Simulation summary

We ran HSE06 on r²SCAN geometries on an O atom (bonded to 3 In and 1 Zn; 3.16 Å from the defect) at interstitial H (charge -1; as H on metal; nearest metals In at 1.8 Å, In at 2.0 Å, Zn at 2.4 Å, Zn at 2.7 Å and In at 3.2 Å) in amorphous InGaZnO_x (In/Ga/Zn molar ratio 2/1/2) (remark: such values missed their lab check; a learned potential made the glass; usually not the lowest form at this charge) and found that its electric quadrupole coupling constant C_Q of the O-17 nucleus is 1.75 MHz.